Relaxed structures from a DFT study of a Ga vacancy near the interface of pseudomorphic Al0.5Ga0.5N on GaN(0001)

They can include metastable forms and reference structures, such as a clean host or a free molecule. Learned potentials proposed many of the starting structures, and made any amorphous part.

A periodic cell (Al40Ga119N160, charge +2, net moment 1 μB), relaxed in r2SCAN:
319
Lattice="12.7344 0 0 0 11.0283 0 0 0 25.6158" pbc="T T T"
N 0.006 1.84 0.732
N 3.184 1.838 0.687
N 6.371 1.839 0.739
N 9.553 1.836 0.686
N 1.593 4.595 0.686
N 4.78 4.596 0.737
N 7.96 4.594 0.693
N 11.15 4.596 0.731
N 0.002 7.351 0.686
N 3.187 7.353 0.732
N 6.367 7.352 0.687
N 9.556 7.353 0.731
N 1.597 10.111 0.732
N 4.775 10.107 0.688
N 7.963 10.108 0.732
N 11.144 10.108 0.684
Ga 1.6 0.922 1.349
Ga 4.767 0.913 1.332
Ga 7.971 0.919 1.339
Ga 11.144 0.915 1.332
Ga 0.011 3.68 1.348
Ga 3.178 3.673 1.333
Ga 6.374 3.68 1.345
Ga 9.554 3.672 1.327
Ga 1.589 6.43 1.338
Ga 4.781 6.44 1.345
Ga 7.956 6.436 1.329
Ga 11.152 6.437 1.345
Ga 3.189 9.192 1.349
Ga 6.363 9.187 1.335
Ga 9.561 9.194 1.344
Ga 12.733 9.187 1.334
N 1.601 0.921 3.31
N 4.772 0.914 3.303
N 7.97 0.914 3.305
N 11.149 0.917 3.297
N 0.012 3.677 3.309
N 3.184 3.675 3.301
N 6.373 3.677 3.327
N 9.561 3.673 3.297
N 1.595 6.43 3.304
N 4.779 6.436 3.308
N 7.96 6.438 3.3
N 11.149 6.434 3.306
N 0.004 9.189 3.298
N 3.188 9.188 3.31
N 6.367 9.186 3.302
N 9.558 9.191 3.305
Ga 0.007 1.838 3.926
Ga 3.185 1.843 3.939
Ga 6.371 1.817 3.888
Ga 9.564 1.834 3.921
Ga 1.6 4.596 3.941
Ga 4.761 4.604 3.906
Ga 7.983 4.604 3.89
Ga 11.156 4.597 3.922
Ga 0.007 7.354 3.928
Ga 3.185 7.351 3.936
Ga 6.365 7.352 3.935
Ga 9.559 7.354 3.921
Ga 1.595 10.109 3.927
Ga 4.776 10.103 3.931
Ga 7.963 10.1 3.921
Ga 11.151 10.109 3.926
N 0.008 1.84 5.891
N 6.377 1.82 5.895
N 9.561 1.835 5.887
N 3.193 1.851 5.904
N 1.613 4.595 5.905
N 4.784 4.594 5.906
N 7.982 4.598 5.895
N 11.154 4.595 5.889
N 3.193 7.343 5.9
N 6.364 7.344 5.9
N 9.553 7.349 5.89
N 0.004 7.353 5.891
N 1.597 10.11 5.891
N 4.779 10.109 5.897
N 7.961 10.104 5.889
N 11.147 10.108 5.889
Ga 6.38 3.671 6.279
Ga 1.599 0.92 6.519
Ga 4.765 0.913 6.51
Ga 7.983 0.906 6.502
Ga 11.158 0.915 6.512
Ga 0.016 3.677 6.517
Ga 9.579 3.665 6.502
Ga 1.594 6.435 6.519
Ga 7.959 6.448 6.506
Ga 11.149 6.435 6.512
Ga 0.006 9.191 6.514
Ga 3.183 9.184 6.518
Ga 6.368 9.185 6.516
Ga 9.558 9.188 6.508
Ga 3.204 3.685 6.578
Ga 4.776 6.42 6.573
N 1.596 0.919 8.484
N 4.788 0.94 8.477
N 7.976 0.921 8.471
N 11.148 0.919 8.476
N 3.143 3.663 8.511
N 9.555 3.666 8.467
N 12.73 3.681 8.482
N 1.577 6.444 8.482
N 7.942 6.415 8.474
N 11.134 6.436 8.478
N 4.763 6.49 8.501
N 3.178 9.202 8.484
N 6.373 9.194 8.481
N 9.549 9.187 8.476
N 12.73 9.193 8.476
Ga 0.006 1.842 9.105
Ga 6.385 1.754 9.117
Ga 9.572 1.831 9.109
Ga 3.184 1.857 9.104
Ga 1.602 4.613 9.101
Ga 8.038 4.623 9.113
Ga 11.16 4.607 9.106
Ga 3.173 7.343 9.098
Ga 6.346 7.342 9.1
Ga 9.554 7.356 9.11
Ga 12.729 7.361 9.107
Ga 1.583 10.112 9.104
Ga 4.773 10.097 9.104
Ga 7.963 10.09 9.107
Ga 11.147 10.11 9.106
N 4.85 4.532 9.57
N 4.713 4.61 10.775
N 7.95 4.603 11.043
N 3.182 1.832 11.068
N 6.356 1.838 11.051
N 9.549 1.844 11.062
N 12.726 1.844 11.07
N 1.569 4.615 11.067
N 11.126 4.605 11.065
N 3.153 7.362 11.07
N 6.371 7.36 11.063
N 9.535 7.351 11.067
N 12.723 7.358 11.066
N 1.575 10.11 11.069
N 4.773 10.116 11.063
N 7.954 10.111 11.065
N 11.136 10.113 11.063
Ga 1.565 0.905 11.706
Ga 4.754 0.909 11.724
Ga 7.986 0.902 11.708
Ga 11.141 0.915 11.715
Ga 3.019 3.601 11.737
Ga 6.503 3.598 11.738
Ga 9.572 3.668 11.719
Ga 12.704 3.677 11.706
Ga 1.563 6.447 11.726
Ga 11.135 6.444 11.707
Ga 7.955 6.453 11.725
Ga 4.758 6.61 11.724
Ga 3.163 9.217 11.704
Ga 6.367 9.214 11.717
Ga 9.554 9.192 11.706
Ga 12.719 9.191 11.717
N 7.98 0.944 13.647
N 6.382 3.703 13.628
N 4.799 6.444 13.626
N 3.21 9.211 13.65
N 1.618 0.942 13.651
N 4.741 0.904 13.674
N 11.103 0.906 13.674
N 0.023 3.699 13.65
N 3.151 3.666 13.653
N 9.506 3.663 13.669
N 1.55 6.421 13.68
N 7.921 6.416 13.672
N 11.165 6.455 13.653
N 6.329 9.173 13.673
N 9.574 9.212 13.651
N 12.696 9.177 13.677
Al 3.177 1.829 14.272
Ga 6.36 1.825 14.292
Al 9.547 1.84 14.27
Ga 12.726 1.841 14.284
Al 1.571 4.608 14.273
Ga 4.763 4.602 14.281
Al 7.962 4.608 14.275
Ga 11.137 4.604 14.286
Ga 3.162 7.362 14.287
Al 6.37 7.357 14.27
Ga 9.551 7.36 14.286
Al 12.722 7.361 14.272
Ga 1.582 10.113 14.285
Al 4.769 10.107 14.271
Ga 7.957 10.11 14.286
Al 11.136 10.114 14.269
N 3.146 1.825 16.152
N 9.511 1.822 16.155
N 0.024 1.858 16.231
N 6.391 1.862 16.228
N 1.556 4.577 16.154
N 4.8 4.615 16.216
N 7.916 4.577 16.152
N 11.165 4.614 16.231
N 6.325 7.333 16.15
N 12.695 7.335 16.158
N 3.211 7.37 16.227
N 9.572 7.371 16.232
N 1.617 10.129 16.232
N 4.737 10.094 16.155
N 7.981 10.13 16.231
N 11.103 10.093 16.157
Al 1.59 0.924 16.808
Ga 4.76 0.916 16.816
Al 7.96 0.925 16.81
Ga 11.129 0.916 16.814
Ga 3.168 3.673 16.817
Al 6.366 3.682 16.812
Ga 9.537 3.672 16.816
Al 12.732 3.68 16.808
Ga 1.576 6.431 16.815
Al 4.774 6.439 16.81
Ga 7.944 6.432 16.815
Al 11.141 6.439 16.81
Al 3.183 9.197 16.808
Ga 6.353 9.189 16.814
Al 9.55 9.196 16.809
Ga 12.72 9.189 16.814
N 1.624 0.942 18.694
N 7.989 0.942 18.695
N 0.031 3.699 18.694
N 6.396 3.699 18.694
N 4.807 6.453 18.693
N 11.173 6.456 18.695
N 3.215 9.212 18.694
N 9.581 9.213 18.695
N 4.74 0.903 18.764
N 11.106 0.903 18.764
N 3.149 3.66 18.763
N 9.513 3.66 18.764
N 1.557 6.417 18.763
N 7.922 6.416 18.763
N 6.331 9.172 18.763
N 12.699 9.174 18.765
Ga 0.004 1.845 19.343
Al 3.175 1.837 19.342
Ga 6.371 1.845 19.346
Al 9.542 1.837 19.342
Al 1.583 4.595 19.341
Ga 4.779 4.602 19.348
Al 7.95 4.594 19.343
Ga 11.147 4.602 19.344
Ga 3.188 7.359 19.344
Al 6.359 7.351 19.342
Ga 9.555 7.359 19.344
Al 12.726 7.352 19.341
Ga 1.596 10.116 19.343
Al 4.767 10.108 19.341
Ga 7.963 10.116 19.344
Al 11.134 10.109 19.341
N 3.147 1.819 21.23
N 9.513 1.819 21.23
N 1.556 4.576 21.229
N 7.921 4.576 21.23
N 6.33 7.333 21.23
N 12.698 7.333 21.228
N 4.739 10.091 21.229
N 11.105 10.09 21.229
N 0.03 1.858 21.298
N 6.396 1.858 21.301
N 4.805 4.614 21.301
N 11.172 4.614 21.299
N 3.214 7.372 21.299
N 9.58 7.371 21.299
N 1.622 10.129 21.298
N 7.988 10.129 21.299
Al 1.595 0.923 21.872
Ga 4.765 0.915 21.872
Al 7.962 0.923 21.873
Ga 11.133 0.915 21.87
Al 0.004 3.68 21.871
Ga 3.173 3.672 21.873
Al 6.37 3.68 21.875
Ga 9.54 3.672 21.872
Ga 1.581 6.429 21.871
Al 4.778 6.437 21.874
Ga 7.948 6.429 21.872
Al 11.146 6.437 21.871
Al 3.187 9.194 21.872
Ga 6.356 9.187 21.871
Al 9.554 9.194 21.871
Ga 12.724 9.186 21.87
N 1.629 0.941 23.765
N 4.742 0.9 23.831
N 7.995 0.941 23.768
N 11.11 0.9 23.828
N 0.037 3.698 23.765
N 3.151 3.657 23.83
N 6.404 3.697 23.77
N 9.517 3.658 23.831
N 1.558 6.414 23.828
N 7.925 6.414 23.831
N 4.811 6.454 23.767
N 11.18 6.455 23.765
N 3.22 9.212 23.765
N 6.333 9.171 23.829
N 9.587 9.212 23.765
N 12.701 9.171 23.828
Ga 0.007 1.842 24.392
Al 3.181 1.837 24.401
Ga 6.372 1.841 24.395
Al 9.55 1.837 24.399
Al 1.59 4.595 24.401
Ga 4.78 4.599 24.394
Al 7.957 4.594 24.403
Ga 11.15 4.599 24.391
Al -0.001 7.352 24.401
Ga 3.188 7.356 24.393
Al 6.364 7.352 24.401
Ga 9.558 7.356 24.391
Ga 1.598 10.113 24.393
Al 4.773 10.107 24.402
Ga 7.965 10.111 24.391
Al 11.142 10.108 24.4

A periodic cell (Al40Ga119N160, charge +2, net moment 1 μB), relaxed in r2SCAN:
319
Lattice="12.7344 0 0 0 11.0283 0 0 0 25.6158" pbc="T T T"
N 3.168 1.827 0.693
N 6.352 1.836 0.744
N 9.529 1.832 0.694
N 12.721 1.831 0.734
N 1.573 4.588 0.692
N 4.76 4.589 0.743
N 7.937 4.589 0.698
N 11.125 4.589 0.737
N 3.175 7.344 0.742
N 6.35 7.343 0.7
N 9.536 7.347 0.74
N 12.721 7.342 0.691
N 1.583 10.099 0.737
N 4.761 10.102 0.701
N 7.943 10.106 0.743
N 11.126 10.101 0.688
Ga 1.58 0.911 1.347
Ga 4.756 0.91 1.345
Ga 11.119 0.909 1.333
Ga 3.159 3.663 1.331
Ga 9.525 3.668 1.341
Ga 12.72 3.671 1.345
Ga 1.575 6.423 1.341
Ga 7.939 6.424 1.347
Ga 11.133 6.43 1.347
Ga 6.348 9.179 1.347
Ga 12.714 9.179 1.334
Ga 7.945 0.918 1.357
Ga 6.353 3.674 1.358
Ga 4.767 6.426 1.358
Ga 3.176 9.182 1.355
Ga 9.54 9.189 1.35
N 1.571 0.902 3.312
N 4.755 0.912 3.324
N 7.928 0.917 3.328
N 11.112 0.908 3.3
N 3.15 3.657 3.302
N 6.335 3.675 3.334
N 9.514 3.67 3.315
N 12.708 3.665 3.311
N 1.58 6.419 3.318
N 4.761 6.411 3.335
N 7.935 6.423 3.326
N 11.126 6.426 3.311
N 3.172 9.169 3.326
N 6.346 9.172 3.323
N 9.53 9.187 3.314
N 12.714 9.176 3.302
Ga 3.153 1.825 3.929
Ga 6.341 1.841 3.949
Ga 9.528 1.83 3.934
Ga 12.706 1.821 3.919
Ga 1.564 4.577 3.927
Ga 4.726 4.569 3.931
Ga 7.928 4.588 3.95
Ga 11.113 4.587 3.924
Ga 3.174 7.332 3.946
Ga 9.535 7.349 3.928
Ga 12.718 7.341 3.929
Ga 1.573 10.088 3.927
Ga 4.757 10.1 3.94
Ga 7.938 10.103 3.937
Ga 11.126 10.1 3.929
Ga 6.345 7.337 3.952
N 3.14 1.814 5.904
N 9.518 1.831 5.901
N 12.702 1.814 5.882
N 6.329 1.874 5.949
N 4.675 4.542 5.94
N 1.548 4.569 5.901
N 7.898 4.59 5.944
N 11.098 4.586 5.891
N 3.2 7.308 5.945
N 6.33 7.322 5.947
N 12.728 7.332 5.895
N 9.537 7.353 5.895
N 1.583 10.07 5.895
N 4.757 10.104 5.909
N 7.929 10.113 5.909
N 11.129 10.096 5.893
Ga 1.546 0.878 6.506
Ga 4.742 0.914 6.518
Ga 7.925 0.929 6.53
Ga 11.111 0.904 6.515
Ga 12.679 3.648 6.504
Ga 6.283 3.717 6.54
Ga 9.514 3.666 6.52
Ga 4.77 6.349 6.54
Ga 1.576 6.408 6.513
Ga 7.96 6.441 6.53
Ga 11.128 6.424 6.515
Ga 3.177 9.162 6.527
Ga 6.344 9.184 6.525
Ga 9.533 9.194 6.52
Ga 12.717 9.169 6.519
Ga 3.084 3.619 6.581
N 1.559 0.875 8.465
N 11.104 0.911 8.473
N 4.716 0.971 8.477
N 7.88 0.994 8.497
N 12.7 3.644 8.462
N 9.51 3.683 8.482
N 1.634 6.35 8.471
N 11.154 6.428 8.476
N 8.001 6.471 8.487
N 3.216 9.102 8.493
N 0.005 9.158 8.478
N 6.341 9.192 8.488
N 9.533 9.222 8.482
N 6.152 3.961 8.671
N 4.918 6.116 8.671
Ga 3.096 1.919 9.03
Ga 1.63 4.476 9.026
Ga 9.528 1.845 9.122
Ga 12.701 1.807 9.1
Ga 11.138 4.595 9.112
Ga 0.024 7.317 9.109
Ga 9.594 7.39 9.123
Ga 1.599 10.066 9.111
Ga 4.752 10.122 9.121
Ga 7.941 10.146 9.118
Ga 11.148 10.106 9.112
Ga 6.272 1.877 9.161
Ga 8.014 4.679 9.157
Ga 3.182 7.26 9.157
Ga 6.461 7.385 9.157
N 5.158 4.822 9.276
N 4.941 4.696 10.701
N 3.2 1.869 10.995
N 1.633 4.596 10.992
N 0.006 1.838 11.052
N 6.368 1.861 11.079
N 9.564 1.853 11.068
N 8.017 4.633 11.079
N 11.169 4.604 11.063
N 0.033 7.352 11.056
N 3.205 7.351 11.076
N 6.424 7.396 11.078
N 9.582 7.373 11.073
N 1.61 10.111 11.061
N 4.787 10.132 11.063
N 7.971 10.135 11.068
N 11.164 10.117 11.062
Ga 3.176 3.671 11.628
Ga 1.598 0.927 11.678
Ga 4.77 0.935 11.705
Ga 7.98 0.936 11.711
Ga 11.153 0.921 11.715
Ga 0.023 3.674 11.68
Ga 6.448 3.691 11.662
Ga 9.596 3.68 11.728
Ga 1.605 6.426 11.701
Ga 11.171 6.444 11.706
Ga 4.826 6.502 11.662
Ga 8.007 6.467 11.744
Ga 0.014 9.193 11.711
Ga 3.197 9.207 11.706
Ga 6.386 9.236 11.728
Ga 9.571 9.213 11.708
N 1.645 0.952 13.623
N 8.001 0.954 13.65
N 0.059 3.705 13.625
N 3.199 3.685 13.585
N 6.406 3.722 13.596
N 4.832 6.447 13.595
N 11.193 6.462 13.648
N 3.232 9.214 13.643
N 4.753 0.915 13.655
N 11.127 0.912 13.671
N 9.54 3.669 13.676
N 1.579 6.418 13.653
N 7.951 6.433 13.683
N 6.348 9.188 13.675
N 9.595 9.224 13.652
N 12.72 9.181 13.668
Al 3.201 1.853 14.239
Al 1.614 4.606 14.239
Ga 0.019 1.848 14.267
Al 9.567 1.848 14.268
Ga 6.378 1.855 14.262
Ga 4.8 4.611 14.266
Al 7.979 4.61 14.257
Ga 11.169 4.607 14.276
Al 0.018 7.362 14.261
Ga 3.202 7.357 14.26
Al 6.387 7.366 14.257
Ga 9.578 7.37 14.287
Ga 1.608 10.122 14.27
Al 4.786 10.122 14.263
Ga 7.976 10.125 14.285
Al 11.159 10.12 14.265
N 3.16 1.837 16.128
N 1.579 4.578 16.128
N 7.932 4.581 16.143
N 6.339 7.34 16.143
N 12.717 7.339 16.149
N 4.751 10.103 16.148
N 9.528 1.826 16.154
N 0.042 1.863 16.217
N 6.404 1.87 16.212
N 4.816 4.621 16.208
N 11.187 4.619 16.224
N 3.229 7.374 16.209
N 9.592 7.377 16.233
N 1.634 10.137 16.219
N 7.997 10.135 16.231
N 11.121 10.097 16.154
Al 1.608 0.932 16.794
Ga 4.774 0.927 16.8
Al 7.971 0.932 16.801
Ga 11.146 0.921 16.807
Al 0.02 3.685 16.795
Ga 3.187 3.68 16.805
Al 6.382 3.687 16.801
Ga 9.554 3.679 16.805
Ga 1.598 6.432 16.799
Al 4.79 6.444 16.8
Ga 7.959 6.436 16.805
Al 11.161 6.443 16.803
Ga 0.004 9.193 16.806
Al 3.198 9.2 16.795
Ga 6.366 9.194 16.807
Al 9.566 9.202 16.806
N 1.634 0.945 18.684
N 7.995 0.946 18.69
N 0.043 3.701 18.685
N 6.405 3.702 18.688
N 4.814 6.456 18.688
N 11.183 6.457 18.692
N 3.223 9.212 18.685
N 9.589 9.216 18.695
N 4.746 0.907 18.754
N 11.116 0.906 18.761
N 3.158 3.662 18.756
N 9.523 3.663 18.759
N 1.567 6.417 18.754
N 7.93 6.419 18.758
N 6.338 9.175 18.759
N 12.708 9.176 18.76
Ga 0.013 1.847 19.336
Al 3.183 1.839 19.336
Ga 6.377 1.847 19.339
Al 9.549 1.84 19.336
Al 1.592 4.596 19.336
Ga 4.787 4.604 19.341
Al 7.957 4.597 19.337
Ga 11.156 4.603 19.337
Al 0.001 7.353 19.335
Ga 3.195 7.36 19.337
Al 6.366 7.353 19.337
Ga 9.562 7.36 19.338
Ga 1.605 10.118 19.335
Al 4.773 10.11 19.334
Ga 7.969 10.119 19.339
Al 11.142 10.111 19.337
N 3.147 1.819 21.227
N 9.512 1.818 21.228
N 1.555 4.575 21.227
N 7.92 4.575 21.228
N 6.329 7.332 21.229
N 12.698 7.331 21.227
N 4.738 10.09 21.226
N 11.105 10.089 21.229
N 0.03 1.857 21.296
N 6.395 1.858 21.299
N 4.804 4.614 21.299
N 11.172 4.613 21.297
N 3.214 7.371 21.297
N 9.579 7.37 21.299
N 1.623 10.128 21.296
N 7.987 10.129 21.299
Al 1.594 0.922 21.869
Ga 4.764 0.914 21.87
Al 7.96 0.922 21.871
Ga 11.13 0.915 21.868
Al 0.002 3.679 21.869
Ga 3.172 3.671 21.87
Al 6.369 3.679 21.872
Ga 9.539 3.672 21.869
Ga 1.581 6.428 21.869
Al 4.777 6.437 21.872
Ga 7.947 6.428 21.871
Al 11.145 6.436 21.869
Al 3.186 9.193 21.87
Ga 6.355 9.186 21.871
Al 9.552 9.193 21.87
Ga 12.724 9.185 21.867
N 1.62 0.936 23.767
N 4.734 0.895 23.834
N 7.984 0.937 23.77
N 11.098 0.897 23.83
N 0.027 3.694 23.767
N 3.141 3.653 23.833
N 6.394 3.694 23.771
N 9.506 3.654 23.832
N 1.551 6.411 23.831
N 7.915 6.41 23.834
N 4.804 6.451 23.771
N 11.17 6.451 23.768
N 3.213 9.207 23.769
N 6.324 9.167 23.835
N 9.576 9.208 23.769
N 12.693 9.167 23.83
Al 3.172 1.831 24.403
Ga 6.362 1.838 24.397
Al 9.537 1.834 24.404
Ga 12.73 1.837 24.391
Al 1.579 4.591 24.402
Ga 4.771 4.595 24.396
Al 7.946 4.591 24.406
Ga 11.137 4.595 24.393
Al 6.356 7.347 24.407
Al 12.724 7.347 24.402
Ga 3.181 7.351 24.396
Ga 9.546 7.352 24.395
Ga 1.589 10.107 24.393
Al 4.764 10.104 24.408
Ga 7.954 10.11 24.397
Al 11.131 10.104 24.4

A periodic cell (Al40Ga119N160, charge +2, net moment 1 μB), relaxed in r2SCAN:
319
Lattice="12.7344 0 0 0 11.0283 0 0 0 25.6158" pbc="T T T"
N 0.021 1.834 0.74
N 3.198 1.834 0.698
N 6.382 1.829 0.739
N 9.563 1.829 0.689
N 1.609 4.59 0.698
N 4.793 4.589 0.743
N 7.973 4.588 0.691
N 11.163 4.589 0.737
N 0.015 7.345 0.695
N 3.2 7.345 0.746
N 6.375 7.342 0.696
N 9.563 7.344 0.737
N 1.61 10.106 0.743
N 4.785 10.102 0.701
N 7.971 10.099 0.737
N 11.155 10.101 0.688
Ga 4.784 0.91 1.345
Ga 7.98 0.911 1.346
Ga 11.155 0.909 1.333
Ga 3.196 3.668 1.345
Ga 6.391 3.669 1.343
Ga 9.564 3.665 1.333
Ga 1.601 6.424 1.347
Ga 7.965 6.423 1.341
Ga 11.162 6.43 1.347
Ga 0.009 9.183 1.338
Ga 6.374 9.176 1.343
Ga 9.57 9.185 1.346
Ga 1.615 0.918 1.357
Ga 0.025 3.673 1.353
Ga 4.793 6.426 1.358
Ga 3.201 9.184 1.36
N 1.626 0.917 3.328
N 4.791 0.912 3.324
N 7.983 0.902 3.311
N 11.168 0.908 3.3
N 0.037 3.672 3.322
N 3.215 3.673 3.327
N 6.4 3.659 3.31
N 9.576 3.663 3.303
N 1.611 6.423 3.326
N 4.793 6.411 3.334
N 7.966 6.42 3.318
N 11.162 6.426 3.311
N 0.02 9.185 3.307
N 3.204 9.174 3.331
N 6.377 9.167 3.318
N 9.57 9.179 3.309
Ga 0.022 1.829 3.931
Ga 6.397 1.824 3.925
Ga 9.578 1.823 3.922
Ga 4.822 4.57 3.931
Ga 7.988 4.577 3.926
Ga 11.17 4.587 3.924
Ga 0.015 7.35 3.932
Ga 3.205 7.336 3.949
Ga 6.376 7.333 3.95
Ga 9.566 7.341 3.925
Ga 1.61 10.103 3.937
Ga 4.794 10.1 3.94
Ga 7.975 10.088 3.927
Ga 11.16 10.1 3.929
Ga 3.209 1.842 3.953
Ga 1.624 4.588 3.951
N 0.032 1.831 5.899
N 6.409 1.813 5.901
N 9.582 1.815 5.884
N 4.874 4.543 5.94
N 1.653 4.589 5.945
N 8.003 4.569 5.9
N 11.186 4.586 5.891
N 3.22 7.321 5.946
N 6.35 7.309 5.947
N 9.557 7.332 5.893
N 0.014 7.353 5.897
N 1.62 10.112 5.909
N 4.793 10.104 5.909
N 7.966 10.071 5.894
N 11.156 10.096 5.893
N 3.221 1.875 5.952
Ga 1.624 0.929 6.531
Ga 4.808 0.914 6.519
Ga 8.003 0.878 6.506
Ga 11.174 0.904 6.515
Ga 9.606 3.649 6.503
Ga 0.036 3.666 6.521
Ga 3.267 3.717 6.544
Ga 4.78 6.349 6.54
Ga 1.59 6.44 6.53
Ga 7.974 6.409 6.513
Ga 11.155 6.424 6.515
Ga 0.017 9.195 6.52
Ga 3.205 9.183 6.526
Ga 6.373 9.162 6.528
Ga 9.566 9.169 6.518
Ga 6.465 3.619 6.575
N 7.99 0.875 8.464
N 11.18 0.911 8.473
N 1.669 0.993 8.497
N 4.834 0.969 8.477
N 9.585 3.644 8.459
N 0.04 3.682 8.485
N 7.916 6.351 8.47
N 11.129 6.43 8.477
N 1.549 6.47 8.487
N 6.333 9.103 8.491
N 0.016 9.221 8.48
N 3.208 9.189 8.49
N 9.544 9.159 8.48
N 3.398 3.96 8.671
N 4.631 6.114 8.672
Ga 6.453 1.916 9.033
Ga 7.922 4.476 9.026
Ga 0.021 1.843 9.124
Ga 9.583 1.808 9.097
Ga 11.144 4.595 9.113
Ga 9.525 7.317 9.112
Ga 12.69 7.391 9.121
Ga 1.606 10.146 9.118
Ga 4.798 10.121 9.121
Ga 7.947 10.067 9.111
Ga 11.137 10.105 9.112
Ga 3.277 1.879 9.159
Ga 1.538 4.678 9.157
Ga 6.368 7.262 9.154
Ga 3.088 7.382 9.16
N 4.395 4.819 9.276
N 4.611 4.694 10.705
N 9.542 1.841 11.046
N 6.348 1.866 11
N 7.92 4.596 10.99
N 3.18 1.864 11.075
N 12.718 1.85 11.073
N 1.537 4.633 11.08
N 11.109 4.604 11.063
N 3.124 7.392 11.085
N 6.343 7.355 11.069
N 9.516 7.35 11.061
N 12.701 7.375 11.068
N 1.572 10.134 11.068
N 4.766 10.131 11.063
N 7.934 10.112 11.061
N 11.123 10.117 11.061
Ga 6.366 3.677 11.61
Ga 1.57 0.935 11.712
Ga 4.775 0.936 11.705
Ga 7.952 0.928 11.678
Ga 11.126 0.921 11.714
Ga 3.1 3.689 11.675
Ga 9.524 3.672 11.69
Ga 12.686 3.682 11.718
Ga 7.939 6.426 11.7
Ga 11.114 6.444 11.707
Ga 1.538 6.466 11.744
Ga 4.726 6.502 11.662
Ga 3.162 9.237 11.718
Ga 6.351 9.206 11.716
Ga 9.534 9.195 11.7
Ga 12.711 9.21 11.72
N 1.609 0.954 13.649
N 7.965 0.953 13.624
N 3.141 3.684 13.622
N 6.347 3.724 13.556
N 9.488 3.668 13.648
N 4.779 6.447 13.594
N 11.152 6.462 13.649
N 9.562 9.218 13.645
N 4.733 0.916 13.655
N 11.093 0.911 13.67
N 0.007 3.705 13.654
N 1.535 6.432 13.684
N 7.906 6.419 13.651
N 3.2 9.225 13.653
N 6.316 9.178 13.666
N 12.687 9.187 13.675
Al 3.171 1.852 14.249
Al 7.93 4.605 14.235
Al 6.348 7.356 14.243
Al 9.53 1.848 14.252
Ga 12.715 1.848 14.282
Ga 6.349 1.858 14.252
Al 1.567 4.611 14.259
Ga 4.751 4.611 14.265
Ga 11.115 4.607 14.277
Ga 3.163 7.367 14.273
Ga 9.53 7.363 14.275
Al 12.707 7.369 14.273
Ga 1.575 10.125 14.285
Al 4.762 10.122 14.264
Ga 7.942 10.122 14.271
Al 11.123 10.12 14.265
N 3.139 1.834 16.137
N 9.502 1.827 16.141
N 1.548 4.582 16.145
N 7.901 4.578 16.125
N 6.314 7.337 16.132
N 4.731 10.103 16.149
N 0.016 1.862 16.229
N 6.384 1.873 16.203
N 4.791 4.621 16.208
N 11.153 4.619 16.225
N 12.685 7.342 16.158
N 3.204 7.376 16.219
N 9.56 7.375 16.224
N 1.609 10.136 16.231
N 7.973 10.136 16.22
N 11.094 10.097 16.153
Al 1.586 0.932 16.801
Ga 4.756 0.927 16.8
Al 7.949 0.932 16.793
Ga 11.119 0.921 16.807
Ga 3.162 3.68 16.807
Al 6.357 3.687 16.797
Ga 9.522 3.677 16.8
Al 12.724 3.686 16.8
Ga 1.57 6.436 16.806
Al 4.767 6.444 16.8
Ga 7.931 6.431 16.797
Al 11.13 6.442 16.803
Al 3.178 9.202 16.801
Ga 6.346 9.191 16.801
Al 9.54 9.2 16.8
Ga 12.712 9.195 16.812
N 1.622 0.946 18.69
N 7.984 0.945 18.684
N 0.028 3.703 18.69
N 6.393 3.701 18.685
N 4.803 6.456 18.687
N 11.168 6.458 18.692
N 3.212 9.214 18.69
N 9.577 9.215 18.69
N 4.738 0.907 18.754
N 11.102 0.906 18.76
N 3.146 3.663 18.758
N 9.508 3.662 18.755
N 1.554 6.419 18.759
N 7.917 6.416 18.752
N 6.328 9.173 18.755
N 12.696 9.177 18.764
Ga 0.002 1.847 19.337
Al 3.174 1.84 19.337
Ga 6.368 1.847 19.338
Al 9.538 1.84 19.334
Al 1.581 4.597 19.337
Ga 4.777 4.604 19.34
Al 7.946 4.596 19.335
Ga 11.142 4.603 19.337
Ga 3.185 7.361 19.339
Al 6.356 7.352 19.335
Ga 9.549 7.36 19.336
Al 12.723 7.353 19.337
Ga 1.594 10.119 19.339
Al 4.765 10.111 19.334
Ga 7.959 10.118 19.335
Al 11.13 10.111 19.337
N 3.149 1.819 21.228
N 9.514 1.819 21.226
N 1.558 4.576 21.228
N 7.922 4.575 21.227
N 6.331 7.332 21.227
N 12.7 7.332 21.229
N 4.74 10.09 21.226
N 11.107 10.089 21.229
N 0.032 1.857 21.298
N 6.398 1.857 21.297
N 4.807 4.614 21.299
N 11.173 4.613 21.297
N 3.215 7.371 21.299
N 9.58 7.37 21.297
N 1.624 10.129 21.299
N 7.989 10.128 21.296
Al 1.598 0.922 21.871
Ga 4.767 0.914 21.87
Al 7.964 0.922 21.869
Ga 11.134 0.915 21.867
Al 0.006 3.679 21.87
Ga 3.175 3.671 21.871
Al 6.372 3.679 21.871
Ga 9.542 3.671 21.868
Ga 1.584 6.428 21.871
Al 4.78 6.436 21.872
Ga 7.949 6.428 21.869
Al 11.148 6.436 21.869
Al 3.19 9.194 21.872
Ga 6.358 9.185 21.869
Al 9.555 9.193 21.869
Ga 12.727 9.186 21.869
N 1.637 0.938 23.77
N 4.748 0.895 23.834
N 8.001 0.936 23.767
N 11.117 0.897 23.83
N 0.045 3.695 23.769
N 3.158 3.653 23.834
N 6.41 3.693 23.77
N 9.524 3.654 23.83
N 1.566 6.41 23.834
N 7.93 6.41 23.831
N 4.817 6.451 23.77
N 11.186 6.452 23.768
N 3.227 9.208 23.771
N 6.338 9.166 23.832
N 9.592 9.208 23.767
N 12.709 9.168 23.832
Ga 0.014 1.838 24.395
Al 3.19 1.834 24.406
Ga 6.379 1.836 24.394
Al 9.556 1.833 24.4
Al 1.599 4.591 24.406
Ga 4.788 4.595 24.396
Al 7.965 4.591 24.401
Ga 11.157 4.595 24.393
Al 0.006 7.348 24.404
Al 6.371 7.346 24.405
Ga 3.196 7.352 24.399
Ga 9.562 7.351 24.392
Ga 1.605 10.11 24.397
Al 4.78 10.104 24.408
Ga 7.97 10.107 24.393
Al 11.148 10.104 24.4
